Calculated properties

triclinic C2H18CdN2O12S2 in P-1, +0.8% biaxial strain parallel to (001) | HSE06+D3 | calculated Eg 6.68 eV
orthorhombic Co6V5Si in Cmmm | BEEF-vdW | DOS within ~0.4 eV of EF 0.943 states/eV per atom | spin polarization P close to the Fermi level 48.02 % | largest atomic spin magnetic moment 1.212 Bohr magnetons